Q: What does transition-state theory on rev-vdW-DF2//r²SCAN+rVV10 (no better than guessing on published processes) give for the initial uptake of Si3H8 with no inhibitor on Si0.5Ge0.5(100)-(2×1), with one H on each dimer atom versus amorphous SiO2 with 4.1 OH per nm² (precursor at 10 Pa) (remark: this method missed its lab check on sticking probabilities; first steps on ideal surfaces, not a film's selectivity; one patch of a glass that a learned potential made; the slab has a lower form; this approach missed its lab check on selectivity)?
A: The log10 of the uptake rate on SiGe:H relative to that on SiO₂, 400 °C is -1.8, the log10 of the uptake rate on SiGe:H relative to that on SiO₂, 500 °C is -1.4 and the log10 of the uptake rate on SiGe:H relative to that on SiO₂, 600 °C is -1.1.